Calculated properties

christelite (Cu2Zn3(SO4)2(OH)6·4H2O) / r²SCAN / formation energy from the elements: -1.22 eV/atom
GdScO3 in R-3 / r²SCAN / conduction-band density-of-states effective mass: 11 m₀ / effective density of states in the conduction band at 300 K: 9.2e+20 per cm³ / gap to the next-higher conduction band in the same spin channel: 0.03 eV / hole eff. mass: 3.1 m₀ / hole density-of-states effective mass: 9.9 m₀ / valence band effective density of states Nv at 300 K: 7.8e+20 per cm³
Ba6PtAu5 in Cmmm / r²SCAN / partial DOS of Ba 5d states at EF per eV and Ba atom: 0.97 / partial DOS of Pt 5d states at EF per eV and Pt atom: 0.14 / partial DOS of Au 5d states at EF per eV and Au atom: 0.050
EuFe2Si2 in I4/mmm / r²SCAN / nearest-neighbour bond length d(Fe–Si): 2.38 angstrom / nearest-neighbour bond length d(Eu–Si): 3.07 angstrom